Calculated properties

Crystal  Space group  Case  Theory  Remark  Result
PbVAsO6  P312  -  PBEsol  doubtful  electron effective mass 0.69 electron masses
Hg₃ZnS₄  -  (010) film, approximately 8 Å thick, indexed in the unit cell of the ordered structure  HSEsol  -  calculated smallest direct gap 1.878 eV